Formula & Space group & Theory & Bader volume averaged over Ag sites [Å^3] & Bader volume averaged over Ir sites [Å^3] & Bader volume averaged over F sites [Å^3] \\
\hline
IrAg$_{3}$F$_{6}$ & P2$_{1}$/c, No. 14 & DFT (r2SCAN) & 18.4 & 13.7 & 12.3 \\